We ran hybrid DFT (HSE06) on rhombohedral ScBiS3 (R3c, rhombohedral) (+1% (0001) biaxial strain) and found that its strain along the (0001) plane normal is -0.903 %.

When triclinic C8H6N2O2S4 (P-1, triclinic) (external pressure of 0.5 GPa) is calculated with PBEsol+D3(BJ), the calculated min. direct gap is 1.225 eV.

When hexagonal Sc3RuRh2Ga3 (P-62m, hexagonal) is calculated with DFT (r2SCAN), the ΔHf is -0.85 eV per atom.

When hexagonal CdSc2HfO6 (P-6m2, hexagonal) is calculated with vdW-DF3-opt1, the density of states within about 0.2 eV of the Fermi energy is 0.105 states/eV per atom.

We ran DFT (PBEsol) on cubic TiTa2Mo (F-43m, cubic) and found that its minimum optical phonon frequency ω_min at the Γ point (imaginary modes negative) is 136.2 1/cm.

When monoclinic Cu2GeSeS2 (Cc, monoclinic) is calculated with DFT (PBEsol), the bulk modulus B0 is 79 GPa.

We ran GAM on monoclinic LaMoN3 (P21/m, monoclinic) (remark: doubtful) and found that its hole effective mass mh* harmonically averaged over directions is 1.644 m₀.

When Ti2ZnGa3 (Cmmm) (-0.5% uniaxial strain along [100]) is calculated with MACE-MPA-0 (machine-learned potential), the V/N is 15.4 Å^3/atom.

We ran MS-PBEl on VTe2 (P63mc) and found that its net magnetic moment μ is 0.45 Bohr magnetons per atom.

When tetragonal Ti2MoPt (P4/mmm, tetragonal) is calculated with DFT (PBEsol), the ΔHf is -0.62 eV per atom.

We ran HSE12s on a sheet of Ge2Bi2Se5 and found that its ionisation energy is 5.92 eV.

When orthorhombic AgHgSI (Pmma, orthorhombic) is calculated with hybrid DFT (HSE06), the calculated band gap is 2.28 eV.

When Na2PdF3Cl (Amm2) is calculated with TASK, the calculated band gap is 1.31 eV.

We ran SevenNet-l3i5+D3(BJ) (machine-learned potential) on Sr2SiPtO6 (I4/m) (remark: without LO-TO splitting) and found that its highest Γ-point phonon frequency is 765 1/cm.

When orthorhombic Cs2PtBi2 (Cmcm, orthorhombic) (in the unit cell of Cs2PtSb2) is calculated with DFT (r2SCAN), the calculated band gap is 0.64 eV.

When cubic Cs2PbHgCl6 (Fm-3m, cubic) (-2.4% strain applied along the [111] axis) is calculated with MS2 (remark: doubtful), the electron effective mass m* is 0.29 m₀.